Computed values

We ran PBEsol on Li$_{2}$GeS$_{3}$ (space group Cc) and found that its ⟨d⟩ from the Li site to its 4 NNs is 2.422 Å.